Computed values

| crystal | space group | case | theory | density of states N(E) averaged over approximately E_F ± 0.4 eV [states/eV per atom] |
|---|---|---|---|---|
| cubic Laves phase TiCo₂ | - | Cu on the Ti site, substituted fraction x = 1/8 | HSE | 0.804 |
| Ca5Mg | P-62m | neutral Ca-on-Mg antisite, 36-atom cell | HSEsol | 0.867 |
| V₃W₅ | Im3̄m | Sn on the vanadium site, substituted fraction x = 1/12 | r2SCAN+SOC | 0.641 |
| Mg₄PdZn₂ | R3̄m | In on the Mg site (7-fold site), substituted fraction x = 1/16 | LDA | 0.335 |